r2SCAN meta-GGA run on Ru [Fm-3m], interstitial C at the coherent twin boundary on (111) (remark: not checked against measurements) finished: segregation energy (on the lowest site in the fault, negative if bound) = 0.880 eV, segregation energy (on the lowest site near the fault, negative if bound) = 0.059 eV
HSE06 on r²SCAN geometries (VASP) run on SiC [#186], hafnium substituting for silicon at a (0001) quadruple Shockley-type stacking fault, (4,4) in Zhdanov notation,, 4H polytype, Zhdanov numbers counted towards the Si face, charge 0 (remark: not checked against measurements) finished: segregation energy (on the site nearest the fault plane, negative if bound, from the bulk's cubic site) = 0.216 eV, segregation energy (on the lowest site near the fault, negative if bound, from the bulk's cubic site) = 0.011 eV
RPBE on r²SCAN geometries run on Cu [#225], Ru substituting for Cu at the (111) coherent twin boundary (remark: not checked against measurements) finished: segregation energy (on the site nearest the fault plane, negative if bound) = 0.030 eV, segregation energy (on the lowest site near the fault, negative if bound) = -0.007 eV
PBEsol on r²SCAN geometries run on AlN [#186], interstitial hydrogen at an IDB*-type inversion domain boundary on the (10-10) plane, charge +1 (remark: not checked against measurements) finished: segregation energy (on the lowest site in the fault, negative if bound) = -0.537 eV
rev-vdW-DF2 run on Cl_Co in CoSi(100) (Co/Si-terminated, site depth 3.0 Å), Cl relaxes off the site (remark: this method missed its lab check on pure metals; reference state: metastable, as a structure with a displaced host atom lies lower) finished: segregation energy (from the like site 4.3 Å deep, negative if this site is favored) = -1.28 eV
PBEsol on r²SCAN geometries run on GaN [#186], Te replacing N at the I_2 fault, (0001) plane,, charge +1 (remark: not checked against measurements) finished: segregation energy (on the site nearest the fault plane, negative if bound, from the side of the polar fault on which the guest's energy is lower) = -0.005 eV, segregation energy (on the lowest site near the fault, negative if bound, from the side of the polar fault on which the guest's energy is lower) = -0.030 eV
r2SCAN meta-GGA run on InAs [#216], N substituting for As at the (110) antiphase boundary, after sliding sideways from the ideal structure, charge 0 (remark: not checked against measurements; the reference site may not be converged) finished: segregation energy (on the site nearest the fault plane, negative if bound) = 0.253 eV, segregation energy (on the lowest site near the fault, negative if bound) = -0.173 eV
r²SCAN (VASP) run on Ge [#194], substitutional Tl on the Ge site at the I3 (T2) (0001) stacking fault, charge -1 (remark: not checked against measurements) finished: segregation energy (on the site nearest the fault plane, negative if bound) = -0.006 eV
HSE06 on r²SCAN geometries (VASP) run on GaAs [F-43m], Si on As's site at the extrinsic stacking fault on (111), charge -1 (remark: not checked against measurements; uncertain by about 0.005 eV from the potential step across the fault) finished: segregation energy (on the site nearest the fault plane, negative if bound, from the side of the polar fault on which the guest's energy is lower) = 0.008 eV, segregation energy (on the lowest site near the fault, negative if bound, from the side of the polar fault on which the guest's energy is lower) = 0.005 eV
r2SCAN meta-GGA run on RuAl [#221], Pt substituting for Al at the (112) antiphase boundary, with a shift of 1/2[11-1], after sliding sideways from the ideal structure (remark: not checked against measurements; may be too low, as whole planes slid) finished: segregation energy (on the site nearest the fault plane, negative if bound) = -1.199 eV
HSE06 on r²SCAN geometries run on C [#227], B substituting for C at the (111) coherent twin boundary, charge -1 (remark: not checked against measurements) finished: segregation energy (on the site nearest the fault plane, negative if bound) = -0.075 eV
PBEsol on r²SCAN geometries run on Rh [#225], Rh-site Zn at the energy barrier top for 1/6[11-2] shear on (111) (remark: not checked against measurements) finished: segregation energy (on the site nearest the fault plane, negative if bound) = -0.127 eV